Calculated properties

Q: What does r²SCAN give for cubic Be4ErIr [F-43m, cubic]?
A: The bulk modulus is 152 GPa.

Task: estimate the r²SCAN result for the (210) surface of double perovskite MoO6Sr2Ti [Fm-3m, cubic].
Answer: surface energy 1.50 J/m2

Q: What does GGA-PBEsol give for tetragonal InMg [P4/mmm, tetragonal]?
A: The bulk modulus is 45 GPa.

Q: What does r²SCAN give for tetragonal Al8GaK3 [I-4m2, tetragonal]?
A: The density is 2.20 g/cm³, the energy above competing phases is -1 meV/atom, the cohesive energy is 2.89 eV/atom and the states at Fermi level is 0.05 per eV per atom.